Simulation summary

Ba3Al2Bi4 [C2/c] was studied in r²SCAN+rVV10 shifted to the HSE06 gap, where its static index of refraction (electronic only) equals 3.48, its high-frequency dielectric constant equals 12.1, its RI at 589 nm equals 4.26, its birefringence in the long-wavelength limit equals 0.176, its birefringence (λ = 589 nm) equals 0.212 and its energy at which direct absorption first reaches 1 per micrometre equals 1.22 eV.
Y2InSn [P4/mmm] was studied in r2SCAN, where its absolute local spin moment on Y including SOC equals 0.30 μB.